According to rev-vdW-DF2, HfSnS₃Se (Cm, monoclinic) (under uniaxial strain of -1.6% in the [010] direction) has a V/N of 23.5 Å³ per atom.